Computed values

Formula; Symmetry; Case; Theory; Remark; Result
Ni5SiSe2; I4/mmm; sheet, 1 layer; v2-sregTM; -; E_vac − E_F 4.72 eV
In3AlN3P(11-20) surface; P3m1; 8.9 Å thick; DFT (r2SCAN); -; "average nearest-neighbor distance 2.073 Å; separation of the film's two opposite outermost atomic planes 8.785 Å; minimum nearest-neighbour distance 1.784 Å"
NiBiF5; C2/c; sulfur replacing fluorine (site 1 of 3), 1/20 substitution; PBEsol+DMFT; not the ground state; "largest long-lived d-shell local moment in the paramagnetic state 1.928 μ_B; maximum instantaneous local moment of a d shell 1.946 μ_B"
InAl4PAs4; Cm; silicon replacing phosphorus, 1/5 substitution; DFT (PBEsol); -; "computed maximum bandgap in the neighbourhood of the Fermi energy 1.221 eV; computed HOMO-LUMO gap 0.000 eV"
YSc4Pd5(110) surface; P4/mmm; 4.7 Å thick; hybrid DFT (HSE06); doubtful: it includes the strain energy of another functional's geometry; surface energy γ 1.14 J/m^2
Ca2Ni2GaC; Immm; (100) surface, 8.0 Å film; hybrid DFT (HSE06); -; E_vac − E_F 3.47 eV
CuNi2Au3Ag3In6; R3; -; DFT (r2SCAN); -; volume per atom 19.2 Å^3/atom
MnPd2Pt2Zn3; Pmmm; -; r2SCAN+rVV10; -; "near-Fermi-level density of states (DOS, window half-width ≈ 0.4 eV) 0.226 states/eV per atom; spin polarisation in the vicinity of the Fermi level -10.21 %; maximum local spin moment 4.206 μ_B; mixing energy relative to MnPd4Zn3 and MnPt4Zn3 in the Pmmm structure -4.273 meV/atom"
Ge2TeSe2S4; C2/m; -; vdW-DF3-opt2; doubtful: it includes the strain energy of another functional's geometry; mixing energy relative to Ge2TeSe6 and Ge2TeS6 in the C2/m structure 17.68 meV/atom
cerium disulfide (CeS2); P4/nmm; (100)-oriented surface, 12.0 Å thick; DFT (PBEsol); -; electron affinity (EA) 6.16 eV
Cu3AsS4; Pmn21; Co substituting for As, 1 in 4; hybrid DFT (HSE06); -; energy of substitution 1.04 eV
TaNbW2(110) surface; P4/mmm; 11.3 Å thick; DFT (LDA); -; E_vac − E_F 4.91 eV